Calculated properties

Crystal & Space group & Case & Functional & Remark & ΔEf [eV] \\
\hline
triclinic O₂Si & P1 & point defect Bᵢ⁰, 24-atom cell, Si-rich & TM & doubtful: it includes the strain energy of another functional's geometry & 3.5 \\
trigonal MoNbS₆W & P3m1 & point defect Sᵢ⁰, 36-atom cell, from the pure elements & DFT-LDA & doubtful: it includes the strain energy of another functional's geometry & 1.5 \\
tetragonal Al₅Sr₂Zn₃ & P4̄m2 & point defect Zn_Al⁰ (site 2 of 4), 30-atom cell, from the pure elements & DFT (PBEsol) & - & 0.0 \\
cubic Mn₄SnTi & F4̄3m & point defect Sn_Ti⁰, 24-atom cell, from the pure elements & DFT (r2SCAN) & doubtful: it includes the strain energy of another functional's geometry & 2.7 \\
triclinic Ga₃LaZn & P1̄ & point defect V_Zn⁰, 30-atom cell, from the pure elements & PET-MAD-S 1.6 (machine-learned potential) & - & 0.4 \\
monoclinic B₂Ba₂CaPt₇ & C2/m & point defect V_B⁰, 36-atom cell, from the pure elements & DFT (PBEsol) & - & 1.4 \\
rhombohedral C₂O₆RbTl & R3̄ & point defect V_Tl⁰, 40-atom cell, from the pure elements & DFT (PBEsol) & - & 5.4 \\
tetragonal ordered Cs₀.₅Li₀.₅I & P4/nmm & point defect V_Li⁰, 64-atom cell, from the pure elements & DFT (r2SCAN) & - & 3.4 \\